Computed values

SnCuLa (space group #194); r²SCAN; r2SCAN electron-phonon resistivity at 300 K in the lowest-resistivity direction: 25.18 μΩ·cm; maximum-to-minimum directional resistivity ratio from the r²SCAN functional: 3.88; phonon-limited resistivity at 77 K from the Ziman formula (r2SCAN): 6.52 μΩ·cm; temperature coefficient of resistivity (TCR) due to electron-phonon scattering at 300 K, calculated with r2SCAN: 0.35 % per K; r2SCAN Drude scattering time τ at 300 K: 36.2 fs; ħω_p (r²SCAN): 2.01 eV
IrTcZr₂ (space group #225); r²SCAN; r2SCAN electron-phonon resistivity at 300 K in the lowest-resistivity direction: 7.84 μΩ·cm; maximum-to-minimum directional resistivity ratio from the r²SCAN functional: 1; phonon-limited resistivity at 77 K from the Ziman formula (r2SCAN): 0.98 μΩ·cm; temperature coefficient of resistivity (TCR) due to electron-phonon scattering at 300 K, calculated with r2SCAN: 0.373 % per K; r2SCAN Drude scattering time τ at 300 K: 38.7 fs; ħω_p (r²SCAN): 4.01 eV